Crystal	System	Functional	Remark	Solute-induced increase in specific grain boundary resistance [fΩ m²]	Area-normalized resistance [fΩ m²]	Mean electron reflectivity [%]	Ballistic Landauer conductance per unit area [×10¹⁵ S/m²]
W at the symmetric Σ9 (221)[1-10] tilt GB in Ir (fcc)	sitting substitutionally on Ir positions, solute excess counted as 2.25 solute atoms per nm²	PBEsol + Landauer transport	the same calculation in r2SCAN missed its lab check on pure metals' clean boundaries; may not be converged	0.119	0.729	59.0	0.8100